First-principles data

With PBEsol+DMFT, we obtain for Zr2TaNbGe2 [Immm, no. 71] (-2.4% (001) biaxial strain) a calculated energy gap of 0.00 eV.
Calculations on PbGe14Si [P3m1] (at 3 GPa) with optB88-vdW yield a calculated energy gap of 0.00 eV.